When spinel ZnCr2S4 [Fd-3m] (-1.5% uniaxial strain along [001]) is calculated with DFT-r2SCAN, the highest spin magnetic moment among all atomic sites is 2.759 μ_B.